DFT results

Ti diffusion along the Σ13 (31-40)[0001] symmetric tilt grain boundary in hcp Ru | DFT-PBEsol (remark: the same calculation in r2SCAN missed its lab check) | segregation energy from its most stable site in bulk Ru (negative if bound) -0.87 eV
Cu diffusion along the coincidence interface of Ru(0001) with TiN(001), 16:11 lattice match, 4.3° rotation, strains of 3.1% and -0.2% in TiN | DFT-PBEsol (remark: the same calculation in r2SCAN missed its lab check; an idealized interface) | segregation energy from its most stable site in bulk Ru (negative if bound) -1.39 eV